Calculations on a Nb dopant on a W site in RuW3 in Pm-3n (site fraction 1/24) with r²SCAN+SOC yield a substitution energy of -0.52 eV.